DFT results

Formula; Space group; Case; Functional; Remark; Result
NbCu2; Immm; -; PBEsol; -; lowest Γ-point phonon frequency excluding acoustic modes (imaginary reported as negative) 128.6 cm^-1
Hg2Zn2Se3Te; P-4m2; -; PET-OMat-S (machine-learned potential); -; lowest Γ-point phonon frequency excluding acoustic modes (imaginary reported as negative) 20.18 cm^-1
lanthanum copper tin sulfide (LaCuSnS3); No. 11; ε_biax = +2% in the (001) plane; r2SCAN; doubtful: it relaxed to a cell whose proportions differ from the given one's by over 8%; "lowest Γ-point phonon frequency excluding acoustic modes (imaginary reported as negative) 48.78 cm^-1; average ε∞ 7.285; isotropically averaged refractive index n(λ → ∞) 2.699"
gold tin antimonide (AuSnSb2); No. 65; P = 0.5 GPa; PET-OMat-S (machine-learned potential); -; lowest Γ-point phonon frequency excluding acoustic modes (imaginary reported as negative) 52.43 cm^-1